{"compound": "Ga2AlAg3Se6", "space_group": "C2, no. 5", "method": "SevenNet-0 (machine-learned potential)", "transverse sound velocity vt of the polycrystalline aggregate [km/s]": 1.604, "Debye temperature ΘD from the average sound velocity [K]": 182.5}
{"compound": "PdTaGe2", "space_group": "P4/nmm, no. 129", "method": "PBEsol", "resistivity ρ at 300 K [uOhm cm]": 53.3}
{"compound": "Al4In2P3As3", "space_group": "P3m1, no. 156", "system": "ε_biax = -2% in the (0001) plane", "method": "HSE06", "a [Å]": 3.961, "c lattice constant [Å]": 20.07, "volumetric mass density [g cm⁻³]": 3.991, "⟨dNN⟩ [Å]": 2.421, "shortest Al–neighbor distance in the first coordination shell [Å]": 2.354, "distance from Al to its farthest first-shell neighbor [Å]": 2.456}
{"compound": "Al2AgCuCo4", "space_group": "Cmmm, no. 65", "system": "ε_biax = +4.5% in the (001) plane", "method": "PBEsol", "density of states within about 0.2 eV of the Fermi energy [states/eV per atom]": 1.226, "spin polarisation in the vicinity of the Fermi level [%]": -74.05, "highest spin magnetic moment among all atomic sites [μ_B]": 1.201, "E_strain [meV atom⁻¹]": 32.40, "average of the two in-plane principal stresses (tension taken as positive) [GPa]": 9.536}